Q: What does r2SCAN+rVV10 on rev-vdW-DF2 geometries give for an ordered monolayer of the thiol C8H18S (R-SH → RS* + H*, R = octyl, H* on a surface anion) on bare monoclinic ZrO2(-111) (2.25 molecules per nm², 1 per cell) (remark: this kind of calculation missed its lab check; such changes were mostly too negative)?
A: The work function shift relative to the uncoated surface, from the vacuum potential step in the absence of band bending is -0.72 eV.

Q: What does optB88-vdW on rev-vdW-DF2 geometries give for an ordered monolayer of the thiol C12H26S (R-SH → RS* + ½ H2, R = dodecyl) on clean copper (111) surface (5.21 molecules per nm², 2 per cell) (remark: this kind of calculation missed its lab check; without the metal adatoms that real thiolates bind; such changes were mostly too negative; noisy by about 0.05 eV)?
A: The ΔΦ is -1.33 eV.

Task: estimate the BEEF-vdW on rev-vdW-DF2 geometries result for an ordered monolayer of the thiol C11H24OS (R-SH → RS* + H*, R = 11-hydroxyundecyl, H* on a surface anion) on adsorbate-free Cu₂O(111) (3.23 molecules per nm², 1 per cell) (remark: this kind of calculation missed its lab check; such changes were mostly too negative; a non-stoichiometric surface may be more stable; includes a rearrangement of the surface).
Answer: work function shift relative to the uncoated surface, from the vacuum potential step in the absence of band bending -1.57 eV

Q: What does optB88-vdW on rev-vdW-DF2 geometries give for an ordered monolayer of the carboxylic acid C12H24O3 (R-COOH → RCOO* + ½ H2, R = 11-hydroxyundecyl) on clean tungsten (110) surface (3.54 molecules per nm², 1 per cell) (remark: this kind of calculation missed its lab check; such changes were mostly too negative; noisy by about 0.05 eV; a carboxylate has bent over, and binds through its carbon too)?
A: The ΔΦ is -1.66 eV.

Task: estimate the BEEF-vdW on rev-vdW-DF2 geometries result for an ordered monolayer of the sulfonic acid C18H38O3S (R-SO3H → RSO3* + H*, R = octadecyl, H* on a surface anion) on (-111) face of bare monoclinic HfO₂ (4.58 molecules per nm², 2 per cell) (remark: this kind of calculation missed its lab check; such changes were mostly too negative).
Answer: work function shift relative to the uncoated surface, from the vacuum potential step in the absence of band bending -0.56 eV

Q: What does rev-vdW-DF2 give for an ordered monolayer of the thiol C12H10S (R-SH → RS* + ½ H2, R = biphenyl-4-yl) on clean gold (111) surface (3.92 molecules per nm², 2 per cell) (remark: this kind of calculation missed its lab check; without the metal adatoms that real thiolates bind; such changes were mostly too negative; without the herringbone reconstruction)?
A: The ΔΦ is -1.37 eV.

Task: estimate the rev-vdW-DF2 result for an ordered monolayer of the amine C12H27N (R-NH2 → RNH2*, R = dodecyl) on clean ruthenium (0001) surface (3.97 molecules per nm², 1 per cell) (remark: this kind of calculation missed its lab check; such changes were mostly too negative).
Answer: ΔΦ -2.68 eV

Task: estimate the BEEF-vdW on rev-vdW-DF2 geometries result for an ordered monolayer of the carboxylic acid C19H38O2 (R-COOH → RCOO* + H*, R = octadecyl, H* on a surface anion) on bare (0001)-oriented α-Al₂O₃ substrate (2.56 molecules per nm², 1 per cell) (remark: this kind of calculation missed its lab check; such changes were mostly too negative; a surface atom has sunk, which raises the work function, and another form may be as low).
Answer: work function shift relative to the uncoated surface, from the vacuum potential step in the absence of band bending 0.88 eV

Task: estimate the optB88-vdW on rev-vdW-DF2 geometries result for an ordered monolayer of the thiol C10H5F17S (R-SH → RS* + H*, R = 1H,1H,2H,2H-perfluorodecyl, H* on a surface anion) on bare wurtzite ZnO(10-10) (2.39 molecules per nm², 2 per cell) (remark: this kind of calculation missed its lab check; such changes were mostly too negative).
Answer: work function shift relative to the uncoated surface, from the vacuum potential step in the absence of band bending -0.27 eV

Task: estimate the rev-vdW-DF2 result for an ordered monolayer of the thiol C4H10S (R-SH → RS* + H*, R = butyl, H* on a surface anion) on bare rutile TiO2(110) (5.23 molecules per nm², 2 per cell) (remark: this kind of calculation missed its lab check; sensitive to the slab's thickness; such changes were mostly too negative; not every molecule is bonded to the surface; protons moved, so the layer isn't quite the equation's product).
Answer: work function shift relative to the uncoated surface, from the vacuum potential step in the absence of band bending -0.97 eV

Task: estimate the optB88-vdW on rev-vdW-DF2 geometries result for an ordered monolayer of the alcohol C18H38O (R-OH → RO* + ½ H2, R = octadecyl) on clean molybdenum (110) surface (3.58 molecules per nm², 1 per cell) (remark: this kind of calculation missed its lab check; such changes were mostly too negative; noisy by about 0.05 eV).
Answer: ΔΦ -1.78 eV

Task: estimate the r2SCAN+rVV10 on rev-vdW-DF2 geometries result for an ordered monolayer of the silanetriol C11H24O3Si (O-H* + R-Si(OH)3 → O-Si(OH)2R* + H2O, R = undec-10-enyl) on α-quartz SiO2(0001) with 9.7 geminal silanols per nm² (4.87 molecules per nm², 1 per cell) (remark: this kind of calculation missed its lab check; such changes were mostly too negative; the silanes aren't cross-linked; includes a rearrangement of the surface).
Answer: work function shift relative to the uncoated surface, from the vacuum potential step in the absence of band bending -1.00 eV

Q: What does r2SCAN+rVV10 on rev-vdW-DF2 geometries give for an ordered monolayer of the thiol C8H18S (R-SH → RS* + ½ H2, R = octyl) on clean rhodium (111) surface (4.02 molecules per nm², 1 per cell) (remark: this kind of calculation missed its lab check; such changes were mostly too negative)?
A: The ΔΦ is -1.57 eV.

Task: estimate the optB88-vdW on rev-vdW-DF2 geometries result for an ordered monolayer of the phosphonic acid C12H27O3P (R-PO(OH)2 → RPO3* + H2, R = dodecyl) on adsorbate-free TiN(100) (3.2 molecules per nm², 2 per cell) (remark: this kind of calculation missed its lab check; such changes were mostly too negative; noisy by about 0.05 eV).
Answer: ΔΦ 0.76 eV

Task: estimate the rev-vdW-DF2 result for an ordered monolayer of the amine C18H39N (R-NH2 → RNH2*, R = octadecyl) on bare monoclinic WO3(001) (1.84 molecules per nm², 1 per cell) (remark: this kind of calculation missed its lab check; such changes were mostly too negative).
Answer: work function shift relative to the uncoated surface, from the vacuum potential step in the absence of band bending -1.29 eV

Q: What does r2SCAN+rVV10 on rev-vdW-DF2 geometries give for an ordered monolayer of the thiol C12H23F3S (R-SH → RS* + ½ H2, R = 12,12,12-trifluorododecyl) on clean cobalt (0001) surface (4.76 molecules per nm², 1 per cell) (remark: this kind of calculation missed its lab check; such changes were mostly too negative)?
A: The ΔΦ is -0.29 eV.